{"formula": "post-reactive complex for TaBr5 + GeH4 → TaHBr4 + GeH3Br (ligand exchange, gas phase)", "case": "singlet state", "xc": "ωB97X-D3(BJ)", "scissile Ta–Br bond distance [Å]": 2.86, "tantalum-bromine bond order from Mayer analysis for the bond that the reaction breaks": 0.40, "scissile Ge–H bond distance [Å]": 2.62, "germanium-hydrogen bond order from Mayer analysis for the bond that the reaction breaks": 0.03, "r(Ta–H) for the bond made in the reaction [Å]": 1.74, "Mayer bond index of the Ta-H bond that the reaction creates": 0.90}
{"formula": "pre-reaction complex of the gas-phase protolysis TaBr5 + CH3SH → Ta(CH3S)Br4 + HBr", "case": "singlet state", "xc": "ωB97X-D3(BJ)", "scissile Ta–Br bond distance [Å]": 2.48, "tantalum-bromine bond order from Mayer analysis for the bond that the reaction breaks": 1.10, "scissile H–S bond distance [Å]": 1.34, "hydrogen-sulfur bond order from Mayer analysis for the bond that the reaction breaks": 0.94, "r(Ta–S) for the bond made in the reaction [Å]": 2.69, "Mayer bond index of the Ta-S bond that the reaction creates": 0.53}